Computed values

La3As2S (P-3m1, trigonal), (11-20) surface plane, 12.8 Å thick film by HSE06 (remark: doubtful: it includes the strain energy of another functional's geometry) → surface energy σ 1.16 J/m2
BeMgSe2 (I-42d, tetragonal) by MS1 (remark: doubtful: it includes the strain energy of another functional's geometry) → E_f -1.10 eV per atom
Al2AuZr (P4/mmm, tetragonal), neutral Au vacancy defect (Vac_Au), 32-atom supercell, referenced to the pure elements by HSE06 (remark: doubtful: it includes the strain energy of another functional's geometry) → E_f 2.49 eV
In2Ag (Fm-3m, cubic), neutral interstitial O (O_i), 24-site supercell, μ_Ag at the Ag-rich limit by HSE06 (remark: doubtful: it includes the strain energy of another functional's geometry) → E_f -0.58 eV
Lu2O3 (R-3c, rhombohedral) by r²SCAN+SOC → theoretical band gap 4.37 eV; vs experimental value: Lu2O3 (Ia-3): band gap = 5.5 eV
SiN2 (Pa-3, cubic) by HSEsol → theoretical Eg (direct) 7.357 eV, optical transition energy (median) 12.32 eV
HfTiPt2Se8, Ga substituting for Pt (site 1 of 2) in a sheet, 1 in 4 by LDA → work function φ 5.73 eV
Pt3Mg (Cmmm, orthorhombic), Li incorporated on the Mg sublattice (Li_Mg), 1 of 8 replaced by HSE06 → DOS within ~0.4 eV of EF 0.545 states/eV per atom